DFT results

scalar-relativistic ωB97M-V run on isolated neutral V–Sb atom pair, lowest unrestricted SCF solution located (remark: unlike r2SCAN's) finished: net number of unpaired spins at a separation of 1.4 Å = 2
scalar-relativistic MP2 run on isolated neutral Si–Mo atom pair, lowest unrestricted SCF solution located (remark: unlike r2SCAN's) finished: net number of unpaired spins at a separation of 0.25 Å = 0.00, net number of unpaired spins at a separation of 0.3 Å = 0.00, net number of unpaired spins at a separation of 0.35 Å = 0.00, net number of unpaired spins at a separation of 1.1 Å = 0.00, net number of unpaired spins at a separation of 1.4 Å = 2, net number of unpaired spins at a separation of 1.5 Å = 2
scalar-relativistic r2SCAN run on isolated neutral O–Cl atom pair, lowest unrestricted SCF solution located finished: net number of unpaired spins at a separation of 0.35 Å = 1, net number of unpaired spins at a separation of 0.4 Å = 1, net number of unpaired spins at a separation of 0.45 Å = 1, net number of unpaired spins at a separation of 0.5 Å = 1, net number of unpaired spins at a separation of 0.6 Å = 1, net number of unpaired spins at a separation of 0.7 Å = 1
scalar-relativistic r2SCAN run on an isolated pair of neutral Ar and Ge atoms, lowest electronic state found, spin-unrestricted finished: net number of unpaired spins at a separation of 1.8 Å = 2, net number of unpaired spins at a separation of 2 Å = 2, net number of unpaired spins at a separation of 2.2 Å = 2, net number of unpaired spins at a separation of 2.4 Å = 2, net number of unpaired spins at a separation of 2.6 Å = 2, net number of unpaired spins at a separation of 2.8 Å = 2
scalar-relativistic r2SCAN run on isolated neutral Rh–Ta atom pair, lowest unrestricted SCF solution located finished: net number of unpaired spins at a separation of 1 Å = 2, net number of unpaired spins at a separation of 1.1 Å = 2, net number of unpaired spins at a separation of 1.3 Å = 2, net number of unpaired spins at a separation of 1.4 Å = 2, net number of unpaired spins at a separation of 1.5 Å = 2, net number of unpaired spins at a separation of 1.6 Å = 2
scalar-relativistic r2SCAN run on isolated neutral Ni–Au atom pair, lowest unrestricted SCF solution located finished: net number of unpaired spins at a separation of 0.8 Å = 1, net number of unpaired spins at a separation of 0.9 Å = 1, net number of unpaired spins at a separation of 1 Å = 1, net number of unpaired spins at a separation of 1.1 Å = 1, net number of unpaired spins at a separation of 1.2 Å = 1, net number of unpaired spins at a separation of 1.3 Å = 1
scalar-relativistic LDA run on isolated neutral Nb–Ru atom pair, lowest unrestricted SCF solution located (remark: unlike r2SCAN's) finished: net number of unpaired spins at a separation of 0.3 Å = 1, net number of unpaired spins at a separation of 0.5 Å = 1
scalar-relativistic Hartree-Fock run on isolated neutral F–Zr atom pair, lowest unrestricted SCF solution located (remark: unlike r2SCAN's) finished: net number of unpaired spins at a separation of 1.2 Å = 1, net number of unpaired spins at a separation of 1.5 Å = 1, net number of unpaired spins at a separation of 1.6 Å = 1
scalar-relativistic r2SCAN run on isolated neutral Mg–Zn atom pair, lowest unrestricted SCF solution located (remark: spin-contaminated, so the true ground state's may differ) finished: net number of unpaired spins at a separation of 0.8 Å = 2
scalar-relativistic r2SCAN run on an isolated pair of neutral Zr and Tc atoms, lowest electronic state found, spin-unrestricted finished: net number of unpaired spins at a separation of 0.9 Å = 1, net number of unpaired spins at a separation of 1 Å = 1, net number of unpaired spins at a separation of 1.1 Å = 1, net number of unpaired spins at a separation of 1.2 Å = 1, net number of unpaired spins at a separation of 1.3 Å = 1, net number of unpaired spins at a separation of 1.4 Å = 1
scalar-relativistic MP2 run on isolated neutral Pd–Sn atom pair, lowest unrestricted SCF solution located (remark: unlike r2SCAN's) finished: net number of unpaired spins at a separation of 1.5 Å = 0.00
scalar-relativistic r2SCAN run on isolated neutral Sb–Pb atom pair, lowest unrestricted SCF solution located finished: net number of unpaired spins at a separation of 1 Å = 1, net number of unpaired spins at a separation of 1.1 Å = 1, net number of unpaired spins at a separation of 1.2 Å = 1, net number of unpaired spins at a separation of 1.3 Å = 1, net number of unpaired spins at a separation of 1.4 Å = 1, net number of unpaired spins at a separation of 1.5 Å = 1
scalar-relativistic Hartree-Fock run on isolated neutral B–Ag atom pair, lowest unrestricted SCF solution located (remark: unlike r2SCAN's) finished: net number of unpaired spins at a separation of 0.6 Å = 4, net number of unpaired spins at a separation of 0.7 Å = 2, net number of unpaired spins at a separation of 0.8 Å = 2, net number of unpaired spins at a separation of 0.9 Å = 2, net number of unpaired spins at a separation of 1 Å = 2, net number of unpaired spins at a separation of 1.1 Å = 2
scalar-relativistic r2SCAN run on an isolated pair of neutral Sc and Rb atoms, lowest electronic state found, spin-unrestricted (remark: spin-contaminated, so the true ground state's may differ) finished: net number of unpaired spins at a separation of 1.2 Å = 0.00
scalar-relativistic r2SCAN run on isolated neutral Co–Ta atom pair, lowest unrestricted SCF solution located finished: net number of unpaired spins at a separation of 0.7 Å = 4, net number of unpaired spins at a separation of 0.8 Å = 2, net number of unpaired spins at a separation of 0.9 Å = 2, net number of unpaired spins at a separation of 1.3 Å = 2, net number of unpaired spins at a separation of 1.4 Å = 2, net number of unpaired spins at a separation of 1.5 Å = 2
scalar-relativistic MP2 run on isolated neutral Li–Cs atom pair, lowest unrestricted SCF solution located (remark: unlike r2SCAN's) finished: net number of unpaired spins at a separation of 0.125 Å = 0.00, net number of unpaired spins at a separation of 0.15 Å = 0.00, net number of unpaired spins at a separation of 0.35 Å = 0.00, net number of unpaired spins at a separation of 0.4 Å = 0.00, net number of unpaired spins at a separation of 0.8 Å = 0.00, net number of unpaired spins at a separation of 0.9 Å = 0.00
scalar-relativistic r2SCAN run on isolated neutral Al–Ti atom pair, lowest unrestricted SCF solution located (remark: spin-contaminated, so the true ground state's may differ) finished: net number of unpaired spins at a separation of 1.1 Å = 1
scalar-relativistic r2SCAN run on isolated neutral Rb–Cd atom pair, lowest unrestricted SCF solution located finished: net number of unpaired spins at a separation of 3.5 Å = 1
scalar-relativistic r2SCAN run on isolated neutral Zr–Tl atom pair, lowest unrestricted SCF solution located finished: net number of unpaired spins at a separation of 2.4 Å = 5, net number of unpaired spins at a separation of 2.6 Å = 5
scalar-relativistic r2SCAN run on isolated neutral S–Bi atom pair, lowest unrestricted SCF solution located finished: net number of unpaired spins at a separation of 0.3 Å = 1, net number of unpaired spins at a separation of 0.35 Å = 1, net number of unpaired spins at a separation of 0.4 Å = 1, net number of unpaired spins at a separation of 0.45 Å = 1, net number of unpaired spins at a separation of 0.5 Å = 3, net number of unpaired spins at a separation of 0.6 Å = 3
scalar-relativistic ωB97M-V run on isolated neutral Y–Rh atom pair, lowest unrestricted SCF solution located (remark: unlike r2SCAN's) finished: net number of unpaired spins at a separation of 0.5 Å = 0.00, net number of unpaired spins at a separation of 0.6 Å = 0.00, net number of unpaired spins at a separation of 0.7 Å = 0.00
scalar-relativistic ωB97M-V run on an isolated pair of neutral P and Br atoms, lowest electronic state found, spin-unrestricted (remark: unlike r2SCAN's) finished: net number of unpaired spins at a separation of 0.3 Å = 2, net number of unpaired spins at a separation of 0.6 Å = 2
scalar-relativistic r2SCAN run on isolated neutral Cu–Ge atom pair, lowest unrestricted SCF solution located (remark: spin-contaminated, so the true ground state's may differ) finished: net number of unpaired spins at a separation of 0.9 Å = 1
scalar-relativistic Hartree-Fock run on isolated neutral Co–Au atom pair, lowest unrestricted SCF solution located (remark: unlike r2SCAN's) finished: net number of unpaired spins at a separation of 1.3 Å = 4, net number of unpaired spins at a separation of 1.4 Å = 4, net number of unpaired spins at a separation of 1.5 Å = 4, net number of unpaired spins at a separation of 1.6 Å = 4, net number of unpaired spins at a separation of 1.8 Å = 4, net number of unpaired spins at a separation of 2 Å = 4